r²SCAN predicts that the (10-1) surface of Na3GaF6 in P21/c (ending in F over F) has an outward displacement of the outermost F atoms relative to the slab centre of -0.21 Å.